DFT results

* Tl4ZnBr2Cl4 (space group Pmn21): r2SCAN+rVV10 dn_avg/dP 70.00 10⁻³ per GPa, stress-optical constant C_max 31.3 per TPa, maximum acousto-optical figure of merit n⁶p²/(ρv³) for longitudinal sound waves 177.01 10⁻¹⁵ s³/kg, largest Brillouin scattering figure of merit n⁷p²/ρv 984.3 10⁻⁹ m² s/kg
* CsTlTeS2 (space group Cc): r2SCAN+rVV10 dn_avg/dP 144.48 10⁻³ per GPa, stress-optical constant C_max 171.85 per TPa, maximum acousto-optical figure of merit n⁶p²/(ρv³) for longitudinal sound waves 2085.8 10⁻¹⁵ s³/kg, largest Brillouin scattering figure of merit n⁷p²/ρv 14486.2 10⁻⁹ m² s/kg
* Rb6CdBr8F32 (space group P422): r2SCAN+rVV10 dn_avg/dP 21.21 10⁻³ per GPa, maximum acousto-optical figure of merit n⁶p²/(ρv³) for longitudinal sound waves 28.2 10⁻¹⁵ s³/kg, largest Brillouin scattering figure of merit n⁷p²/ρv 280 10⁻⁹ m² s/kg
* CsBiF6 (space group R-3): r2SCAN+rVV10 dn_avg/dP 26.04 10⁻³ per GPa, maximum acousto-optical figure of merit n⁶p²/(ρv³) for longitudinal sound waves 21.7 10⁻¹⁵ s³/kg, largest Brillouin scattering figure of merit n⁷p²/ρv 153.6 10⁻⁹ m² s/kg
* BaAl2Te4 (space group P4/nbm): r2SCAN+rVV10 dn_avg/dP 47.78 10⁻³ per GPa, stress-optical constant C_max 30.3 per TPa, maximum acousto-optical figure of merit n⁶p²/(ρv³) for longitudinal sound waves 77.96 10⁻¹⁵ s³/kg, largest Brillouin scattering figure of merit n⁷p²/ρv 1611.8 10⁻⁹ m² s/kg
* ordered CsI2.5Br0.5 (space group Cm): r2SCAN+rVV10 dn_avg/dP 52.58 10⁻³ per GPa, largest Brillouin scattering figure of merit n⁷p²/ρv 4907 10⁻⁹ m² s/kg
* ordered Na0.5Li0.5N3 (space group P-1): r2SCAN+rVV10 dn_avg/dP 15.05 10⁻³ per GPa, maximum acousto-optical figure of merit n⁶p²/(ρv³) for longitudinal sound waves 16.44 10⁻¹⁵ s³/kg, largest Brillouin scattering figure of merit n⁷p²/ρv 1674.9 10⁻⁹ m² s/kg
* SrIBr (space group Pnma): r2SCAN+rVV10 dn_avg/dP 18.79 10⁻³ per GPa, stress-optical constant C_max 8.74 per TPa, maximum acousto-optical figure of merit n⁶p²/(ρv³) for longitudinal sound waves 13.8 10⁻¹⁵ s³/kg, largest Brillouin scattering figure of merit n⁷p²/ρv 244.2 10⁻⁹ m² s/kg